In5As3SO2 (Pmm2), -1.6% [100] uniaxial strain / PET-OMat-S (machine-learned potential) / softest optical mode frequency at q = 0 (negative if unstable): 20.41 1/cm
PdGa2 (I4/mcm) / r²SCAN / softest optical mode frequency at q = 0 (negative if unstable): 62.68 1/cm